## BaCo2C2 (space group I4/mmm)
AM05 results
softest optical mode frequency at q = 0 (negative if unstable): 94.16 cm-1